Calculated properties

thermal ALD of Co on Co(0001) from CoCp(CO)2, then O2, doses: 10 Pa for 2 s then 100 Pa for 10 s, with 5 s purges / a mean-field microkinetic model on r²SCAN+rVV10//rev-vdW-DF2 (worse than guessing on published processes) (remark: this model missed its lab check; the growth of metal is probably false, as such processes give oxides; the model has no sink for the precursor's carbon, so any that stays limits growth; no sign that the precursor is stable) / top of the ALD temperature window over a 50 to 400 °C sweep 400 °C
thermal ALD of Rh on Rh(111) from Rh(MeCp)(chd), then O2, doses: 10 Pa for 2 s then 100 Pa for 10 s, with 5 s purges, chd: 1,3-cyclohexadiene / a mean-field microkinetic model on optB88-vdW//rev-vdW-DF2 (worse than guessing on published processes) (remark: this model missed its lab check; depends on steps whose barriers are unknown; the model has no sink for the precursor's carbon, so any that stays limits growth; no sign that the precursor is stable) / top of the ALD temperature window over a 50 to 400 °C sweep 400 °C